Q: What does r²SCAN+rVV10 shifted to the HSE06 gap give for CdRbCsBr4 (P2_1/m, #11)?
A: The photon energy hν at the 1 per micron onset of direct absorption is 4.47 eV, the computed blueshift of the absorption onset from the bandgap is 0.07 eV, the photon energy hν at the 10 per micron onset of direct absorption is 5.19 eV, the α_dir(589 nm) is 0.00 per μm and the ideal PCE at 0.5 μm absorber thickness (direct transitions only) is 0.0 %.